With HSEsol, we obtain for HfICl in Pnma a net moment of 0.00 μB/atom.
With PBE, we obtain for hexagonal Y2Ni8B2H3 in #183 a volume of 10.7 Å³/atom.
Calculations on trigonal KLaF4 in #143 (non-spin-polarized) with PBE yield a volume of 16.1 Å³/atom.
With HSEsol, we obtain for tetragonal BeGa2S4 in #121 a net moment of 0.00 μB/atom.
Calculations on cubic GdPt2Zn in #225 with PBE yield a net moment of 0.00 μB/atom.
Calculations on orthorhombic K2WS4 in #62 with HSEsol yield an energy of formation of -1.01 eV/atom.
With r2SCAN+rVV10, we obtain for rhombohedral LaFeI3Cl3 in #146 an energy of formation of -1.43 eV/atom.
With PBE, we obtain for triclinic B7PO12 in #1 a density of 0.77 g/cm³ and a cohesive energy of 6.51 eV/atom.
With r2SCAN, we obtain for Co2Ni3Zn5 in C2221 a largest atomic moment of 1.78 μB, a magnetisation of 0.00 T, a size of the spin polarisation at Fermi level of 0.0 % and a lead of parallel spins over the best other order of -8 meV per magnetic atom.
Calculations on monoclinic K2PbCl6 in #14 (species: Cl2, start: crystal) with r2SCAN yield an energy to give off Cl2 of 0.60 eV per molecule and a mass that the first step gives off as Cl2 of 14.2 %.
Calculations on rhombohedral MnSnO3 in #161 with r2SCAN+rVV10 yield a density of 6.33 g/cm³, an energy above competing phases of 37 meV/atom and a cohesive energy of 5.03 eV/atom.
Calculations on TlSbSe2 in P21/m with r2SCAN+rVV10 yield a density of 7.18 g/cm³, an energy above competing phases of -24 meV/atom and a cohesive energy of 3.03 eV/atom.
With PBE, we obtain for tetragonal Rb2Li4Ba3H11 in #139 an energy of formation of -0.42 eV/atom.
With r2SCAN, we obtain for monoclinic LiAgFeF6 in #7 an energy of formation of -2.29 eV/atom.
Calculations on defect chalcopyrite CdAl2Se4 in #82 with r2SCAN yield a density of 4.39 g/cm³, an energy above competing phases of -24 meV/atom and a cohesive energy of 3.60 eV/atom. In the lab, it shows a density of 4.5 g/cm³ (tetragonal, chalcopyrite type, experimental).
Calculations on orthorhombic FeOsCl8 in #71 with HSE06 yield a volume of 30.1 Å³/atom.
With r2SCAN+U, we obtain for orthorhombic Sr2MnFeO5 in #46 an energy of formation of -2.51 eV/atom.
With r2SCAN, we obtain for Fe5SiB2 in I4/mcm an energy of formation of -0.27 eV/atom.
With r2SCAN, we obtain for rhombohedral KBS2 in #167 an energy of formation of -1.02 eV/atom.
Calculations on rhombohedral RbAsO3 in #148 with the learned potential PET-MAD, at its own relaxed structure and not DFT's yield a volume in a learned potential, at its own relaxed structure of 21.13 Å³ per atom, a formation energy in a learned potential, at its own relaxed structures of -1.645 eV per atom and an energy above rivals in a learned potential, at its own relaxed structures of 19 meV per atom.
With r2SCAN, we obtain for Al2B3O6N in R3m an energy of formation of -2.53 eV/atom.
With r2SCAN, we obtain for trigonal LuMn5Bi6 in #164 a volume of 25.3 Å³/atom.
Calculations on LaPdZn in Pnma with r2SCAN yield a net moment of 0.00 μB/atom.
With PBE, we obtain for LiEuAs in Pnma an energy of formation of -1.06 eV/atom.
Calculations on cubic Li2MgI4 in #227 with PBE yield a net moment of 0.00 μB/atom.
Calculations on tetragonal RaBaFeWO6 in #119 with r2SCAN+U yield a density of 8.32 g/cm³ and an energy above competing phases of 2 meV/atom.
Calculations on hexagonal LiOs2Ir2 in #194 with r2SCAN yield a density of 18.38 g/cm³, an energy above competing phases of 75 meV/atom, a cohesive energy of 6.47 eV/atom and a states at Fermi level of 0.54 per eV per atom.
Calculations on monoclinic Rb2In3Sb3Te in #8 with r2SCAN+rVV10 yield a shear modulus of 8 GPa and a Young's modulus of 20 GPa.
Calculations on Na5IO6 in C2/m with the learned potential PET-MAD yield a height above the crystal of the lowest other structure found, in a learned potential at its own relaxed structures of 88 meV per atom.
Calculations on Ba2Ti3V2O9 in P4/mmm with PBE yield a volume of 12.1 Å³/atom.
Calculations on monoclinic UO2(SeO3) in #11 with r2SCAN+rVV10 yield a density of 6.36 g/cm³, an energy above competing phases of -28 meV/atom and a cohesive energy of 5.51 eV/atom.
Calculations on cubic InVF3 in #221 with r2SCAN+U yield a net moment of 0.00 μB/atom.